DFT results

* Cr4AlGa (P4/nmm), (2+2) SL: AM05 density of states N(E) averaged over approximately E_F ± 0.4 eV 0.780 states/eV per atom
* MgMnW2O8 (P2), 1 + 1 superlattice: PET-OMat-S (machine-learned potential) (remark: not the ground state) volume per atom 11.8 Å3/atom
* NbNiGe (Pnma): PET-OMat-S (machine-learned potential) volume per atom 14.4 Å3/atom
* bismuth selenoiodide (BiSeI) (P63mc): PET-OMat-S+D3(BJ) (machine-learned potential) elastic constant C44 9.52 GPa, ν_H 0.265
* SnHgSe2, two-dimensional crystal, bilayer, parallel stacking, Se above a hollow site: EV93 (remark: doubtful) electron affinity 3.63 eV
* L12 FePt3 (Pm-3m): r2SCAN meta-GGA (remark: not the ground state) net spin moment 1.19 μ_B/atom; vs measured: FePt3 (disordered fcc, Fm-3m): saturation moment per atom = 1 μB (disordered by cold working, low temperature)
* TiCrAu10 (Pmma), (2+2) SL: r2SCAN meta-GGA average distance between Ti and its 12 nearest neighbours 2.872 Å
* V2FeRu (Pmma), (2+2) SL: GGA-PBEsol net spin moment 0.31 μ_B/atom
* ScTiAu2 (Pmm2), (1+1) SL: rMS-RPBEl (remark: doubtful) ΔH_f -0.67 eV per atom
* La2FeRuGe2 (P-4m2), (1+1) SL: MACE-MPA-0 (machine-learned potential) Voigt–Reuss–Hill shear modulus 33.72 GPa, E_VRH 83.48 GPa, highest zone-center phonon frequency of the computed cell 217.2 cm^-1, ν_H 0.238, longitudinal wave speed c_L in a polycrystal 3.655 km/s, transverse elastic wave velocity in the polycrystal 2.144 km/s
* YZn2Ga2 (P4/nmm): GGA-PBEsol ΔH_f -0.47 eV per atom
* Ge2Po2TeS (Pm), (1+1) SL: rev-vdW-DF2 density of states N(E) averaged over approximately E_F ± 0.4 eV 0.316 states/eV per atom